First-principles data

* Al–O bond cleavage by H<sub>3</sub>PO<sub>4</sub> in the aluminum silicate cluster model Al(OH)<sub>2</sub>(H<sub>2</sub>O)-OSi(OH)<sub>3</sub> in aqueous solution, plus 3 explicit H2O, etchant conc. 1 M, route beginning with attachment of the incoming group to the metal: r2SCAN-D4/SMD//B3LYP-D4 (remark: this method missed its lab check; includes the metal's uptake of water; the metal may hold too few waters; forms with a further bridge, which can be much lower, were left out) ΔG<sub>RC</sub> relative to isolated reactants (T = 25 °C) -32.0 kJ/mol, ΔG of the first intermediate (bond unbroken, new non-aqua ligand on the metal) vs. separated reactants at 25 °C -25.2 kJ/mol, relative free energy of the bond-intact second intermediate bearing a new non-aqua ligand on the metal (25 °C, sum of isolated reactants set to zero) -60.4 kJ/mol, Gibbs free energy of TS3 (2 H transfers) relative to the separated reactants at 25 °C -36.1 kJ/mol
* the aqueous cleavage of the Si-O bond of Si(CH3)(OH)2-OSiH3 (a cluster model of a low-k organosilicate) by water, no further explicit waters, etchant at 1 mol/L, associative path: LC-ωPBE-D3(BJ)/SMD//B3LYP-D4 (remark: this method missed its lab check) ΔG<sub>RC</sub> relative to isolated reactants (T = 25 °C) 9.0 kJ/mol, relative Gibbs energy of TS1 (Si-O formation, 25 °C, separated reactants taken as zero) 125.8 kJ/mol, ΔG of the adduct intermediate with respect to the separate reactants at 25 °C 118.7 kJ/mol, Gibbs free energy of TS2 (Si–O bond cleavage with H transfer) relative to the separated reactants at 25 °C 153.4 kJ/mol, relative free energy of the product complex (PC) at 25 °C, with the sum of the isolated reactants set to zero 30.1 kJ/mol
* aqueous-phase Si–N bond cleavage by H2O, assisted by H<sub>3</sub>PO<sub>4</sub>, at the SiF<sub>2</sub>-NH linkage of the ring SiF<sub>2</sub>NH(SiH<sub>2</sub>NH) (cluster model of silicon nitride), explicit solvation by 3 further H2O, 1 mol dm⁻³ etchant, by an associative mechanism: ωB97M-V/C-PCM//B3LYP-D4 (remark: this method missed its lab check) ΔG<sub>RC</sub> relative to isolated reactants (T = 25 °C) 28.1 kJ/mol, relative Gibbs energy of TS1 (Si-O formation, 25 °C, separated reactants taken as zero) 31.6 kJ/mol, G<sub>rel</sub> of the 1st intermediate (adduct, T = 25 °C, referenced to separated reactants) 20.7 kJ/mol, ΔG‡ of TS2 (3 H transfers) measured from the separated reactants at 25 °C 50.0 kJ/mol, ΔG of the second intermediate vs. separated reactants (adduct, 25 °C) -60.7 kJ/mol, free energy of the Si–O bond-forming transition state TS3 relative to the isolated reactants at 25 °C -26.3 kJ/mol
* wet-etch step in which aqueous H<sub>2</sub>PO<sub>4</sub>⁻ breaks the Si-O bond of the SiO<sub>2</sub> cluster model Si(OSiH<sub>3</sub>)(OH)<sub>2</sub>-OH, explicit solvation by 3 further H2O, 1 mol dm⁻³ etchant, by an associative mechanism: PBE0-D3(BJ)/SMD//B3LYP-D4 (remark: this method missed its lab check) ΔG<sub>RC</sub> relative to isolated reactants (T = 25 °C) 0.1 kJ/mol, relative Gibbs energy of TS1 (Si-O formation, 25 °C, separated reactants taken as zero) 41.7 kJ/mol, G<sub>rel</sub> of the 1st intermediate (adduct, T = 25 °C, referenced to separated reactants) 31.6 kJ/mol, Gibbs free energy of the second transition state (H transfer) relative to the separated reactants at 25 °C 42.1 kJ/mol, ΔG of the second intermediate vs. separated reactants (adduct, 25 °C) 42.3 kJ/mol, ΔG(TS3, Si–O cleavage) vs. separated reactants at 25 °C 49.7 kJ/mol
* Si-Si bond oxidation by H<sub>2</sub>O<sub>2</sub> with F⁻ ions in aqueous solution, SiF<sub>3</sub>-SiH<sub>3</sub> cluster model of silicon, nonconcerted oxidation, 3 additional explicit H₂O, 1 M preformed etchant complex: r2SCAN-D4/SMD//B3LYP-D4 (remark: this method missed its lab check) ΔG<sub>RC</sub> relative to isolated reactants (T = 25 °C) 19.3 kJ/mol, G<sub>rel</sub> of the 1st intermediate (adduct, T = 25 °C, referenced to separated reactants) -28.1 kJ/mol, ΔG of the second intermediate vs. separated reactants (adduct, 25 °C) 2.8 kJ/mol, ΔG of TS3 relative to separated reactants (Si–O formation, Si–Si and O–O scission, H transfer, 25 °C) -11.3 kJ/mol, relative free energy of the product complex (PC) at 25 °C, with the sum of the isolated reactants set to zero -566.3 kJ/mol
* Ge–Ge bond scission by OH⁻ in water for the germanium model cluster GeH<sub>2</sub>(GeH<sub>3</sub>)–GeH<sub>3</sub>, 1 M etchant, +4 explicit H2O, direct reaction, no adduct formed: ωB97M-V/C-PCM//B3LYP-D4 (remark: this method missed its lab check) ΔG<sub>RC</sub> relative to isolated reactants (T = 25 °C) 39.2 kJ/mol, ΔG‡ of the first step (concerted Ge–O formation and Ge–Ge cleavage) measured from the separated reactants at 25 °C 103.0 kJ/mol, ΔG(INT) relative to isolated reactants (bond cleaved, new group on central atom, T = 25 °C) 86.9 kJ/mol, Gibbs free energy of the second transition state (H transfer) relative to the separated reactants at 25 °C 102.7 kJ/mol, relative free energy of the product complex (PC) at 25 °C, with the sum of the isolated reactants set to zero 39.7 kJ/mol
* aqueous F⁻/NH<sub>4</sub>⁺ cleavage of the Ge–Ge bond in GeH<sub>2</sub>(OH)–GeH<sub>3</sub>, a cluster model for germanium, 1 M pre-complexed etchant, +3 explicit H2O, associative route: ωB97M-V/SMD//B3LYP-D4 (remark: this method missed its lab check) ΔG<sub>RC</sub> relative to isolated reactants (T = 25 °C) 23.9 kJ/mol, G<sub>rel</sub> of the 1st intermediate (adduct, T = 25 °C, referenced to separated reactants) 33.3 kJ/mol, free energy of the Ge–Ge cleavage transition state TS2 at 25 °C relative to the reactants at infinite separation 116.5 kJ/mol, second-intermediate free energy referenced to the free reactants (bond broken, entering group bonded to the centre, 25 °C) 109.8 kJ/mol, relative Gibbs energy of the third transition state (hydrogen transfer, 25 °C, separated reactants = 0) 125.6 kJ/mol, relative free energy of the product complex (PC) at 25 °C, with the sum of the isolated reactants set to zero 29.7 kJ/mol
* Si–Ge bond cleavage in SiH<sub>2</sub>(GeH<sub>3</sub>)-GeH<sub>3</sub> (SiGe cluster model) by HF with acetic acid in aqueous solution, 1 M pre-complexed etchant, +3 explicit H2O, associative route: r2SCAN-D4/SMD//B3LYP-D4 (remark: this method missed its lab check) ΔG<sub>RC</sub> relative to isolated reactants (T = 25 °C) 36.3 kJ/mol
* HF-induced Si–Si bond scission in the silicon model cluster SiF<sub>3</sub>–Si(OH)<sub>3</sub> in the aqueous phase, explicit solvation by 3 further H2O, 1 mol dm⁻³ etchant, by an associative mechanism: r2SCAN-D4/SMD//B3LYP-D4 (remark: this method missed its lab check) ΔG<sub>RC</sub> relative to isolated reactants (T = 25 °C) 15.4 kJ/mol, Gibbs energy of the first transition state relative to the separated reactants (Si-F forms, Si-O forms and H transfer, 25 °C) 44.0 kJ/mol, G<sub>rel</sub> of the 1st intermediate (adduct, T = 25 °C, referenced to separated reactants) 15.2 kJ/mol, Gibbs energy ΔG of the second TS (silicon–silicon bond cleavage and hydrogen transfer) relative to the separate reactants at 25 °C 92.2 kJ/mol, second-intermediate free energy referenced to the free reactants (bond broken, entering group bonded to the centre, 25 °C) 69.7 kJ/mol, relative free energy of the product complex (PC) at 25 °C, with the sum of the isolated reactants set to zero -127.2 kJ/mol
* Si–Ge bond cleavage in SiH(OH)<sub>2</sub>-GeH<sub>3</sub> (a cluster model of SiGe) by aqueous F⁻ in the presence of NH<sub>4</sub>⁺, 1 M pre-complexed etchant, +3 explicit H2O, associative route: r2SCAN-D4/SMD//B3LYP-D4 (remark: this method missed its lab check) ΔG<sub>RC</sub> relative to isolated reactants (T = 25 °C) 2.9 kJ/mol, relative Gibbs energy of TS1 (Si-F formation, 25 °C, separated reactants taken as zero) 32.1 kJ/mol, G<sub>rel</sub> of the 1st intermediate (adduct, T = 25 °C, referenced to separated reactants) 25.0 kJ/mol, Gibbs free energy of TS2 (Si–Ge bond cleavage) relative to the separated reactants at 25 °C 29.9 kJ/mol, second-intermediate free energy referenced to the free reactants (bond broken, entering group bonded to the centre, 25 °C) 1.9 kJ/mol, relative Gibbs energy of the third transition state (hydrogen transfer, 25 °C, separated reactants = 0) 1.3 kJ/mol
* the aqueous cleavage of the Si-C bond of SiF3-CH3 (a cluster model of a low-k organosilicate) by F⁻, 6 further explicit waters, etchant at 1 mol/L, associative path: PBE0-D3(BJ)/SMD//B3LYP-D4 (remark: this method missed its lab check) ΔG<sub>RC</sub> relative to isolated reactants (T = 25 °C) 20.8 kJ/mol, G<sub>rel</sub> of the 1st intermediate (adduct, T = 25 °C, referenced to separated reactants) -3.5 kJ/mol, ΔG of the second intermediate vs. separated reactants (adduct, 25 °C) 19.5 kJ/mol, ΔG of TS3 relative to separated reactants (Si–C bond breaking, H transfer, 25 °C) 117.1 kJ/mol, relative free energy of the product complex (PC) at 25 °C, with the sum of the isolated reactants set to zero -94.5 kJ/mol
* the aqueous cleavage of the In-As bond of In(OH)2(H2O)-AsH2 (a cluster model of InAs) by acetic acid, 3 further explicit waters, etchant at 1 mol/L, a path on which the metal first binds the new group: LC-ωPBE-D3(BJ)/SMD//B3LYP-D4 (remark: this method missed its lab check; includes the metal's uptake of water; the metal may hold too few waters) ΔG<sub>RC</sub> relative to isolated reactants (T = 25 °C) -22.3 kJ/mol, relative Gibbs energy of TS1 (In-O formation, 25 °C, separated reactants taken as zero) -7.4 kJ/mol, ΔG(TS3, In–As cleavage) vs. separated reactants at 25 °C 10.6 kJ/mol
* aqueous cleavage of the Ge-O bond of Ge(GeH3)(OH)2-OGeH3 (a cluster model of germanium's native oxide) by F⁻, explicit solvation by 3 further H2O, 1 mol dm⁻³ etchant, by an associative mechanism: ωB97M-V/C-PCM//B3LYP-D4 (remark: this method missed its lab check) ΔG<sub>RC</sub> relative to isolated reactants (T = 25 °C) 16.0 kJ/mol, relative Gibbs energy of TS1 (Ge-F formation, 25 °C, separated reactants taken as zero) 29.3 kJ/mol, ΔG of the adduct intermediate with respect to the separate reactants at 25 °C 16.7 kJ/mol, Gibbs free energy of TS2 (Ge–O bond cleavage) relative to the separated reactants at 25 °C 59.8 kJ/mol, relative free energy of the product complex (PC) at 25 °C, with the sum of the isolated reactants set to zero 27.3 kJ/mol
* the aqueous cleavage of the Si-N bond of SiF3-N(SiH3)2 (a cluster model of silicon nitride) by acid hydrolysis with H3O⁺, 2 further explicit waters, etchant at 1 mol/L, associative path: r2SCAN-D4/SMD//B3LYP-D4 (remark: this method missed its lab check) ΔG<sub>RC</sub> relative to isolated reactants (T = 25 °C) 34.8 kJ/mol, relative Gibbs energy of TS1 (Si-O formation, 25 °C, separated reactants taken as zero) 64.7 kJ/mol, G<sub>rel</sub> of the 1st intermediate (adduct, T = 25 °C, referenced to separated reactants) 62.2 kJ/mol, Gibbs free energy of the second transition state (H transfer) relative to the separated reactants at 25 °C 68.7 kJ/mol, ΔG of the second intermediate vs. separated reactants (adduct, 25 °C) 37.6 kJ/mol, G(INT3, adduct) − G(separated reactants) at 25 °C 32.2 kJ/mol
* breaking of the Al-P bond in a cluster model of AlP, AlCl2(H2O)-PH2, on reaction with HF in the aqueous phase, 3 further explicit waters, etchant at 1 mol/L, a path on which the metal first binds the new group: r2SCAN-D4/SMD//B3LYP-D4 (remark: this method missed its lab check; includes the metal's uptake of water; the metal may hold too few waters) ΔG<sub>RC</sub> relative to isolated reactants (T = 25 °C) -2.8 kJ/mol, ΔG(TS1) relative to reactants at infinite separation, 3 H transfers, 25 °C -1.9 kJ/mol, ΔG(INT1) relative to the separated reactants, bond intact and no new ligand but water on the metal, 25 °C -77.0 kJ/mol, Gibbs free energy of TS2 (Al–F bond formation with H transfer) relative to the separated reactants at 25 °C -19.9 kJ/mol, relative free energy of the bond-intact second intermediate bearing a new non-aqua ligand on the metal (25 °C, sum of isolated reactants set to zero) -98.3 kJ/mol, relative free energy of the product complex (PC) at 25 °C, with the sum of the isolated reactants set to zero -121.1 kJ/mol
* aqueous cleavage of the Si-O bond of Si(OH)3-OAs(OH)2 (a cluster model of arsenic-doped oxide) by H3PO4 with H3O⁺, 1 M pre-complexed etchant, +3 explicit H2O, associative route: ωB97M-V/C-PCM//B3LYP-D4 (remark: this method missed its lab check; a structure keeps a stray imaginary mode) ΔG<sub>RC</sub> relative to isolated reactants (T = 25 °C) 18.2 kJ/mol
* Si–N bond cleavage by aqueous OH⁻ in the silicon nitride cluster model SiF<sub>3</sub>-NHSi(NH<sub>2</sub>)<sub>3</sub>, explicit solvation by 3 further H2O, 1 mol dm⁻³ etchant, by an associative mechanism: r2SCAN-D4/SMD//B3LYP-D4 (remark: this method missed its lab check) ΔG<sub>RC</sub> relative to isolated reactants (T = 25 °C) 15.4 kJ/mol, ΔG<sub>TS1</sub> referenced to the separate reactants (Si–O bond making and H transfer, T = 25 °C) 28.7 kJ/mol, G<sub>rel</sub> of the 1st intermediate (adduct, T = 25 °C, referenced to separated reactants) -65.0 kJ/mol, Gibbs free energy of the second transition state (H transfer) relative to the separated reactants at 25 °C -16.0 kJ/mol, ΔG of the second intermediate vs. separated reactants (adduct, 25 °C) -23.4 kJ/mol, G(INT3, adduct) − G(separated reactants) at 25 °C -34.2 kJ/mol
* Si–Cl bond scission by OH⁻(aq) in the Si(SiH<sub>3</sub>)<sub>3</sub>–Cl cluster representing a halogen-etched Si surface, 1 M etchant, +2 explicit H2O, direct reaction, no adduct formed: PBE0-D3(BJ)/SMD//B3LYP-D4 (remark: this method missed its lab check) ΔG<sub>RC</sub> relative to isolated reactants (T = 25 °C) 34.8 kJ/mol, relative free energy of the product complex (PC) at 25 °C, with the sum of the isolated reactants set to zero -79.6 kJ/mol
* aqueous Si–Ge oxidation reaction between H<sub>2</sub>SO<sub>5</sub> and the SiH<sub>2</sub>(OH)–GeH<sub>3</sub> molecular cluster model of SiGe, nonconcerted oxidation, 3 additional explicit H₂O, 1 M preformed etchant complex: r2SCAN-D4/SMD//B3LYP-D4 (remark: this method missed its lab check) ΔG<sub>RC</sub> relative to isolated reactants (T = 25 °C) 15.0 kJ/mol, ΔG of the adduct intermediate with respect to the separate reactants at 25 °C 37.8 kJ/mol, Gibbs energy of the second transition state relative to the separated reactants (Si-O forms, Ge-O forms, Si-Ge breaks, O-O breaks and H transfer, 25 °C) 50.6 kJ/mol, relative free energy of the product complex (PC) at 25 °C, with the sum of the isolated reactants set to zero -444.1 kJ/mol
* aqueous cleavage of the Si-O bond of Si(OH)3-OAl(OH)3⁻ (a cluster model of a silicate of Al) by water (helped by H3PO4), explicit solvation by 3 further H2O, 1 mol dm⁻³ etchant, by an associative mechanism: LC-ωPBE-D3(BJ)/SMD//B3LYP-D4 (remark: this method missed its lab check; includes the metal's uptake of water; the metal may hold too few waters; forms with a further bridge, which can be much lower, were left out) ΔG<sub>RC</sub> relative to isolated reactants (T = 25 °C) -15.8 kJ/mol, relative free energy of the product complex (PC) at 25 °C, with the sum of the isolated reactants set to zero -6.7 kJ/mol
* hydrolytic cleavage of the tin–oxygen bond of the SnO<sub>2</sub> model compound Sn(OH)<sub>3</sub>-OSn(OH)<sub>3</sub> by H2O in an aqueous medium, model with 4 extra explicit waters, bond hydrolysis in pure water: r2SCAN-D4/SMD//B3LYP-D4 (remark: this method missed its lab check; includes the metal's uptake of water; the metal may hold too few waters; forms with a further bridge, which can be much lower, were left out) ΔG<sub>RC</sub> relative to isolated reactants (T = 25 °C) -121.0 kJ/mol, transition-state Gibbs energy measured from the separated reactants, for breaking of the Sn-O bond and transfer of H, 25 °C -82.4 kJ/mol, relative free energy of the product complex (PC) at 25 °C, with the sum of the isolated reactants set to zero -96.4 kJ/mol
* F⁻-mediated splitting of Ti(OH)<sub>3</sub>-OTi(OH)<sub>3</sub> (TiO<sub>2</sub> model cluster) at its Ti–O bond under aqueous conditions, plus 6 explicit H2O, etchant conc. 1 M, route beginning with attachment of the incoming group to the metal: PBE0-D3(BJ)/SMD//B3LYP-D4 (remark: this method missed its lab check; includes the metal's uptake of water; the metal may hold too few waters; forms with a further bridge, which can be much lower, were left out) ΔG<sub>RC</sub> relative to isolated reactants (T = 25 °C) 10.4 kJ/mol, relative Gibbs energy of TS1 (Ti-F formation, 25 °C, separated reactants taken as zero) 11.2 kJ/mol, Gibbs energy with respect to the infinitely separated reactants of the intermediate with the bond intact and a new group other than water coordinated to the metal at 25 °C -28.5 kJ/mol, Gibbs free energy of TS2 (Ti–O bond cleavage) relative to the separated reactants at 25 °C 23.2 kJ/mol, relative free energy of the product complex (PC) at 25 °C, with the sum of the isolated reactants set to zero 12.9 kJ/mol
* the aqueous oxidation of the Si-P bond of SiH2(OH)-PH2 (a cluster model of phosphorus-doped silicon) by ClO⁻, 3 further explicit waters, etchant at 1 mol/L, multistep oxidation: ωB97M-V/C-PCM//B3LYP-D4 (remark: this method missed its lab check) ΔG<sub>RC</sub> relative to isolated reactants (T = 25 °C) 14.9 kJ/mol, relative Gibbs energy of TS1 (Si-O formation, 25 °C, separated reactants taken as zero) 32.4 kJ/mol, ΔG of the adduct intermediate with respect to the separate reactants at 25 °C 19.2 kJ/mol, Gibbs energy of TS II relative to the separated reactants, P–O bond formation, Si–P bond cleavage and O–Cl bond cleavage, 25 °C 41.9 kJ/mol, relative free energy of the product complex (PC) at 25 °C, with the sum of the isolated reactants set to zero -395.0 kJ/mol
* aqueous cleavage of the Si-O bond of Si(CH3)2-O in the ring Si(CH3)2O(SiH2O) (a cluster model of a low-k organosilicate) by water, pure water, 3 explicit water molecules added, via the associative pathway: DLPNO-CCSD(T)/CBS//B3LYP-D4 plus ωB97M-V/SMD solvation (remark: this method missed its lab check) ΔG<sub>RC</sub> relative to isolated reactants (T = 25 °C) 24.9 kJ/mol, relative Gibbs energy of TS1 (Si-O formation, 25 °C, separated reactants taken as zero) 34.3 kJ/mol, ΔG of the adduct intermediate with respect to the separate reactants at 25 °C 32.3 kJ/mol, Gibbs free energy of TS2 (Si–O bond cleavage) relative to the separated reactants at 25 °C 59.5 kJ/mol, relative free energy of the product complex (PC) at 25 °C, with the sum of the isolated reactants set to zero -79.0 kJ/mol